Q: What does DFT-PBE give for Na₂(OH)I [C2/m]?
A: The density is 2.43 g/cm³ and the cohesive energy is 3.06 eV/atom.

Task: estimate the r2SCAN+U result for NiFeF6 [P-1].
Answer: density 3.86 g/cm³ and energy above competing phases 31 meV/atom

Task: estimate the DFT (r2SCAN) result for NbFeBe₄ [Cmmm].
Answer: density 5.05 g/cm³, energy above competing phases 91 meV/atom, cohesive energy 4.53 eV/atom and states at Fermi level 0.37 per eV per atom

Task: estimate the DFT (r2SCAN) result for delafossite CuGaO2 [R-3m].
Answer: density 6.30 g/cm³, energy above competing phases -12 meV/atom and cohesive energy 4.61 eV/atom
In experiments on CuGaO2 (R-3m), the density is 6.034 g/cm³ (X-ray).

Task: estimate the DFT (r2SCAN) result for orthorhombic MnAl₆.
Answer: density 3.39 g/cm³, energy above competing phases 16 meV/atom, cohesive energy 3.66 eV/atom and states at Fermi level 0.30 per eV per atom
In experiments on it, the density is 3.27 g/cm³ (single crystal, contains slight Zn, Zn0.03Mn0.96Al6).

Task: estimate the DFT (r2SCAN) result for ScZrNiC3 [P4/nmm].
Answer: density 5.72 g/cm³, energy above competing phases 23 meV/atom, cohesive energy 6.77 eV/atom and states at Fermi level 0.25 per eV per atom

Task: estimate the DFT (r2SCAN) result for NaAgF₃ [Pnma].
Answer: density 4.50 g/cm³, energy above competing phases 22 meV/atom and cohesive energy 3.29 eV/atom

Task: estimate the DFT (r2SCAN) result for AuSiP [R3m].
Answer: density 6.98 g/cm³, energy above competing phases -118 meV/atom and cohesive energy 4.06 eV/atom